With HSE06 ΔSCF on r²SCAN geometries, we obtain for substitutional C on the As site in zincblende AsGa [F4̄3m, No. 216] (charge -1, atom: Ga with 1 C at 2.05 Å and 3 As at 2.52 Å, 2.0 Å from the defect) (remark: such values missed their lab check, which had only other elements; one k-point can split like atoms by about 0.3 eV) a Ga 2p binding energy shift with respect to the pristine bulk of -0.32 eV.
With r²SCAN ΔSCF, we obtain for a Ga atom (with a share of the trapped electrons; neighbours O at 1.87, 1.91 and 1.95 Å; nearest metal In at 2.63 Å; 1.64 Å from the defect) at an O vacancy holding one H (charge -1; as H on metal; the missing O was bonded to 2 In and 2 Zn; nearest metals Ga at 1.6 Å, In at 1.6 Å, Zn at 2.1 Å, Ga at 3.2 Å and Zn at 3.4 Å) in amorphous In-Ga-Zn-O (In:Ga:Zn = 3:1:1) (remark: not checked against measurements; a learned potential made the glass; it may ionize in a larger cell; metals trap two of the electrons, and in HSE06 such forms are almost never as stable as charge +1; without the cell's charged background, about 0.2 eV higher per unit of positive charge) a Ga 2p XPS binding energy shift vs. the mean over Ga atoms in the defect-free film of -0.38 eV.
With r²SCAN ΔSCF, we obtain for a metal with a share of the trapped electrons at an O vacancy (charge 0) in reduced-density amorphous InGaZnO₄ (ρ = 5.24 g cm⁻³) (remark: not checked against measurements; a learned potential made the glass; some sites aren't minima in HSE06; some sites include a lasting rearrangement of the glass) an avg. ΔBE(Ga 2p) (24 Ga sites, vs. mean Ga BE of the defect-free film) of -0.33 eV, a lower end of the range of Ga 2p binding-energy shifts ΔEb at 24 Ga sites (zero at the Ga mean of the film without defects) of -0.69 eV, a highest Ga 2p core-level shift among 24 Ga sites, relative to the mean Ga 2p binding energy of the defect-free film of 0.16 eV, a 1σ width of the Ga 2p core-level shift (CLS) distribution for the 24 sites where that species is Ga of 0.25 eV, an avg. ΔBE(Zn 2p) (15 Zn sites, vs. mean Zn BE of the defect-free film) of 0.13 eV and a lower end of the range of Zn 2p binding-energy shifts ΔEb at 15 Zn sites (zero at the Zn mean of the film without defects) of -0.48 eV.
Calculations on a random atom in amorphous In-Ga-Zn oxide (In:Ga:Zn = 3:1:2) (defect-free) with HSE06 ΔSCF on r²SCAN geometries (remark: not checked against measurements; a learned potential made the glass) yield a Ga 2p BE shift vs. the defect-free film's Ga mean (average of 14 sites) of -0.03 eV, an Eb(Ga 2p, lowest of 14 sites) − Eb(Ga 2p, defect-free film mean) of -0.30 eV, a highest Ga 2p core-level shift among 14 sites, relative to the mean Ga 2p binding energy of the defect-free film of 0.30 eV, a 1σ of the Ga 2p CLS (N = 14 sites) of 0.18 eV, a mean Ga 2p core-level binding-energy shift over the 9 sites bonded to 4 O (relative to the Ga mean in the defect-free film) of 0.02 eV and a mean Ga 2p core-level binding-energy shift over the 5 sites bonded to 5 O (relative to the Ga mean in the defect-free film) of -0.11 eV.
With HSE06 ΔSCF, we obtain for a Ga atom (bonded to 3 O at 1.86 to 1.90 Å and 1 N at 1.96 Å; bonded to the added N; 0.3 Å into the amorphous InGaZn4O7 from the interface) at an O vacancy with added NH (charge +4; 0.4 Å into the amorphous InGaZn4O7 from the interface) in a stack of bilayer of a-HfO₂ on top of a-InGaZn₄O₇ (remark: atoms' shifts narrowly missed their lab check; one small model of the interface; includes a wider rearrangement of the stack; atoms move off their sites; the passivant doesn't stay bonded at the defect) a change in the same atom's Ga 2p binding energy on introducing the defect of 0.66 eV.
Calculations on a random atom in amorphous In-Ga-Zn-O (In:Ga:Zn = 1:2:1) (free of defects) with r²SCAN ΔSCF (remark: not checked against measurements; a learned potential made the glass) yield a Ga 2p BE shift vs. the defect-free film's Ga mean (average of 8 sites) of 0.09 eV, an Eb(Ga 2p, lowest of 8 sites) − Eb(Ga 2p, defect-free film mean) of -0.07 eV, a highest Ga 2p core-level shift among 8 sites, relative to the mean Ga 2p binding energy of the defect-free film of 0.34 eV, a 1σ of the Ga 2p CLS (N = 8 sites) of 0.16 eV, an In 3d BE shift vs. the defect-free film's In mean (average of 8 sites) of 0.05 eV and an Eb(In 3d, lowest of 8 sites) − Eb(In 3d, defect-free film mean) of -0.56 eV.
Calculations on a metal with a share of the trapped electrons at an O vacancy (charge 0) in amorphous In-Ga-Zn-O (In:Ga:Zn = 1:3:2) with r²SCAN ΔSCF (remark: not checked against measurements; a learned potential made the glass) yield an avg. ΔBE(Ga 2p) (23 Ga sites, vs. mean Ga BE of the defect-free film) of -0.35 eV, a lower end of the range of Ga 2p binding-energy shifts ΔEb at 23 Ga sites (zero at the Ga mean of the film without defects) of -0.77 eV, a highest Ga 2p core-level shift among 23 Ga sites, relative to the mean Ga 2p binding energy of the defect-free film of 0.25 eV, a 1σ width of the Ga 2p core-level shift (CLS) distribution for the 23 sites where that species is Ga of 0.23 eV, an avg. ΔBE(In 3d) (7 In sites, vs. mean In BE of the defect-free film) of -0.28 eV and a lower end of the range of In 3d binding-energy shifts ΔEb at 7 In sites (zero at the In mean of the film without defects) of -0.61 eV.
Calculations on P on N's site next to a vacancy of N in wurtzite GaN [P63mc] (charge +1, atom: Ga with 2 N at 1.95 to 1.96 Å and 1 P at 2.22 Å, 1.7 Å from the defect) with PBEsol ΔSCF on r²SCAN geometries (remark: such values missed their lab check, which had only other elements) yield a Ga 2p binding energy shift with respect to the pristine bulk of 0.36 eV.
With r²SCAN ΔSCF, we obtain for interstitial Ga in β-Ga2O3 [C2/m] (charge +3, on the Ga site with 6 O at 1.94 to 2.08 Å, atom: Ga with 4 O at 1.78 to 1.99 Å, part of the defect) (remark: such values missed their lab check, which had only other elements) a Ga 2p core-level binding energy shift relative to the average over Ga sites in the perfect crystal of 1.97 eV, an initial-state Ga 2p binding-energy shift with respect to the Ga site average in the pristine crystal of 2.13 eV and a final-state contribution to the Ga 2p core-level shift relative to the average over Ga sites in the perfect crystal of -0.16 eV.
With r²SCAN ΔSCF, we obtain for a Ga atom (neighbours O at 1.88, 1.92, 1.97 and 1.98 Å; H at 1.78 Å; nearest metal Zn at 3.04 Å; 1.78 Å from the defect) at interstitial H (charge -1; as H on metal; nearest metals Ga at 1.8 Å, In at 2.0 Å, Zn at 2.5 Å, In at 3.1 Å and Ga at 3.2 Å) in amorphous In-Ga-Zn oxide (In:Ga:Zn = 2:1:1) (remark: not checked against measurements; a learned potential made the glass; usually not the lowest form at this charge; without the cell's charged background, about 0.2 eV higher per unit of positive charge) a Ga 2p XPS binding energy shift vs. the mean over Ga atoms in the defect-free film of 0.02 eV.
With LAK ΔSCF on r²SCAN geometries, we obtain for a Ga atom (with a share of the trapped electrons; neighbours O at 1.84 and 1.86 Å; nearest metal In at 2.76 Å; 2.09 Å from the defect) at an O vacancy holding one H (charge -1; as H on metal; the missing O was bonded to 1 In and 2 Ga; nearest metals Ga at 1.9 Å, Ga at 2.1 Å, In at 2.2 Å, In at 3.5 Å and Ga at 3.7 Å) in non-crystalline In-Ga oxide of metal composition In:Ga = 1:1 (remark: not checked against measurements; a learned potential made the glass; metals trap two of the electrons, and in HSE06 such forms are almost never as stable as charge +1; without the cell's charged background, about 0.2 eV higher per unit of positive charge) a Ga 2p XPS binding energy shift vs. the mean over Ga atoms in the defect-free film of -0.43 eV.
With r²SCAN ΔSCF, we obtain for a Ga atom (neighbours O at 1.84, 1.84, 1.86 and 1.89 Å; nearest metal In at 2.99 Å) in amorphous In-Ga-Zn-O (In:Ga:Zn = 4:2:3) (non-defective cell, melt-quench realization 1) (remark: not checked against measurements; a learned potential made the glass) a Ga 2p XPS binding energy shift vs. the mean over Ga atoms in the defect-free film of 0.13 eV.
With HSE06 ΔSCF, we obtain for a Ga atom (bonded to 4 As at 2.47 to 2.59 Å; 2.6 Å into the In0.5Ga0.5As from the interface) in a stack of Al2O3 on As-terminated In0.5Ga0.5As(001) (remark: atoms' shifts narrowly missed their lab check; one small model of the interface; the alloy is an ordered stand-in) a Ga 2p CLS vs. mean BE inside In₀.₅Ga₀.₅As of 0.06 eV.
Calculations on the complex formed by interstitial H and a vacant In site in CuAu-I ordered As₂GaIn (In and Ga in alternate (001) planes (the real alloy is mostly random), charge -2, atom: Ga with 4 As at 2.44 to 2.52 Å, 4.1 Å from the defect) with HSE06 ΔSCF on r²SCAN geometries (remark: such values missed their lab check, which had only other elements; one k-point can split like atoms by about 0.3 eV) yield a Ga 2p binding energy shift with respect to the pristine bulk of -0.59 eV.
With LAK ΔSCF on r²SCAN geometries, we obtain for a Ga atom (neighbours O at 1.81, 1.82, 1.83 and 1.93 Å; nearest metal Ga at 3.05 Å; 2.53 Å from the defect) at interstitial H (charge +1; as a hydroxyl; nearest metals Ga at 2.5 Å, In at 2.7 Å, Ga at 2.9 Å, Ga at 3.2 Å and In at 3.2 Å) in non-crystalline In-Ga oxide of metal composition In:Ga = 3:1 (remark: not checked against measurements; a learned potential made the glass; without the cell's charged background, about 0.2 eV higher per unit of positive charge) a Ga 2p XPS binding energy shift vs. the mean over Ga atoms in the defect-free film of 0.22 eV.
Calculations on a Ga atom (neighbours O at 1.78, 1.81, 1.87 and 1.92 Å; nearest metal Zn at 2.84 Å) in amorphous In-Ga-Zn oxide (In:Ga:Zn = 1:3:6) (defect-free, quenched sample 2) with LAK ΔSCF on r²SCAN geometries (remark: not checked against measurements; a learned potential made the glass) yield a Ga 2p XPS binding energy shift vs. the mean over Ga atoms in the defect-free film of 0.38 eV.
Calculations on substitutional Si on the Ga site in 3C-GaP (charge +1, atom: Ga with 4 P at 2.35 to 2.40 Å, 3.9 Å from the defect) with PBEsol ΔSCF on r²SCAN geometries (remark: such values missed their lab check, which had only other elements) yield a Ga 2p binding energy shift with respect to the pristine bulk of 0.32 eV.
Calculations on a metal with a share of the trapped electrons at an O vacancy (charge 0) in non-crystalline In-Ga oxide of metal composition In:Ga = 1:5 with LAK ΔSCF on r²SCAN geometries (remark: not checked against measurements; a learned potential made the glass; some sites include a lasting rearrangement of the glass) yield an avg. ΔBE(Ga 2p) (12 Ga sites, vs. mean Ga BE of the defect-free film) of -0.39 eV, a lower end of the range of Ga 2p binding-energy shifts ΔEb at 12 Ga sites (zero at the Ga mean of the film without defects) of -0.65 eV, a highest Ga 2p core-level shift among 12 Ga sites, relative to the mean Ga 2p binding energy of the defect-free film of 0.01 eV, a 1σ width of the Ga 2p core-level shift (CLS) distribution for the 12 sites where that species is Ga of 0.23 eV, a mean Ga 2p core-level binding-energy shift over the 8 sites bonded to 3 O (relative to the Ga mean in the defect-free film) of -0.38 eV and a mean Ga 2p core-level binding-energy shift over the 4 sites bonded to 4 O (relative to the Ga mean in the defect-free film) of -0.41 eV.
Calculations on a Ga atom (bonded to 1 H at 1.83 Å and 4 N at 1.99 to 2.02 Å; bonded to the added H; 1.6 Å into the Al0.25Ga0.75N from the interface at the Ga face (0001) of GaN) at interstitial H (charge -1; 2.3 Å into the Al0.25Ga0.75N from the interface at the Ga face (0001) of GaN) in a stack of Al₀.₂₅Ga₀.₇₅N/GaN(0001) with the Al₀.₂₅Ga₀.₇₅N coherently strained to the substrate with r²SCAN ΔSCF on HSE06 geometries (remark: atoms' shifts narrowly missed their lab check; one small model of the interface; the alloy is an ordered stand-in) yield a change in the same atom's Ga 2p binding energy on introducing the defect of -0.72 eV.
With HSE06 ΔSCF, we obtain for a Ga atom (bonded to 3 O at 1.81 to 1.90 Å and 1 N at 2.03 Å; 5.4 Å from the defect's centre; 1.2 Å into the amorphous SiO2 from the interface at the N face (000-1) of GaN) at interstitial H (charge +1; 2.4 Å into the amorphous SiO2 from the interface at the N face (000-1) of GaN) in a stack of slab of GaN with SiO₂-covered polar faces (remark: atoms' shifts narrowly missed their lab check; one small model of the interface; includes this model's interface dipole) a Ga 2p core-level shift relative to the mean binding energy inside defect-free GaN of 0.92 eV.
With HSE06 ΔSCF on r²SCAN geometries, we obtain for a Ga atom (neighbours O at 1.81, 1.81 and 1.84 Å; H at 1.73 Å; nearest metal Zn at 2.72 Å; 1.73 Å from the defect) at an O vacancy holding two H (charge 0; as two H on metals; the missing O was bonded to 1 Ga and 2 Zn; nearest metals Zn at 1.8 Å, Zn at 1.9 Å, Ga at 2.4 Å, Zn at 3.3 Å and Ga at 3.3 Å) in amorphous In-Ga-Zn oxide (In:Ga:Zn = 1:1:4) (remark: not checked against measurements; a learned potential made the glass) a Ga 2p XPS binding energy shift vs. the mean over Ga atoms in the defect-free film of 0.50 eV.
Calculations on the nearest metal to an H on metal at an O vacancy holding two H (charge 0) in non-crystalline Ga-Zn oxide of metal composition Ga:Zn = 2:1 with r²SCAN ΔSCF (remark: not checked against measurements; a learned potential made the glass) yield an avg. ΔBE(Ga 2p) (4 Ga sites, vs. mean Ga BE of the defect-free film) of 0.15 eV, a lower end of the range of Ga 2p binding-energy shifts ΔEb at 4 Ga sites (zero at the Ga mean of the film without defects) of 0.06 eV, a highest Ga 2p core-level shift among 4 Ga sites, relative to the mean Ga 2p binding energy of the defect-free film of 0.35 eV and a 1σ width of the Ga 2p core-level shift (CLS) distribution for the 4 sites where that species is Ga of 0.14 eV.
With PBEsol ΔSCF on HSE06 geometries, we obtain for a Ga atom (bonded to 4 N at 1.94 to 1.96 Å; 6.2 Å into the GaN from the interface at the Ga face (0001) of GaN) in a stack of pseudomorphic Al0.5Ga0.5N on GaN(0001) (remark: atoms' shifts narrowly missed their lab check; one small model of the interface; the alloy is an ordered stand-in) a Ga 2p CLS vs. mean BE inside GaN of 0.00 eV, an initial-state Ga 2p CLS (vs. GaN interior average) of 0.00 eV and a final-state contribution to the Ga 2p core-level shift relative to the mean line inside the GaN of 0.00 eV.
Calculations on a Ga atom (neighbours O at 1.85, 1.88, 1.91 and 2.01 Å; H at 1.63 Å; nearest metal In at 2.98 Å; 1.63 Å from the defect) at interstitial H (charge -1; as H on metal; nearest metals Ga at 1.6 Å, In at 1.9 Å, Ga at 2.7 Å, Zn at 3.1 Å and Ga at 3.2 Å) in amorphous In-Ga-Zn-O (In:Ga:Zn = 2:2:1) with HSE06 ΔSCF on r²SCAN geometries (remark: not checked against measurements; a learned potential made the glass; usually not the lowest form at this charge; without the cell's charged background, about 0.2 eV higher per unit of positive charge) yield a Ga 2p XPS binding energy shift vs. the mean over Ga atoms in the defect-free film of -0.46 eV.